{"formula": "the reaction CH3CH(CH2)OH* → CH3CH(CH)OH* + H* on Co(0001)", "xc": "harmonic transition-state theory on r2SCAN+rVV10//rev-vdW-DF2", "remark": "the same calculation in rev-vdW-DF2 missed its lab check on barriers", "log10(k_1/s⁻¹), forward step, T = 200 °C": 8.1, "log10(k_1/s⁻¹), forward step, T = 300 °C": 9.0, "log10(k_1/s⁻¹), forward step, T = 400 °C": 9.6, "300 °C reverse rate constant per site at unit coverages, log10(k/s⁻¹)": 7.2}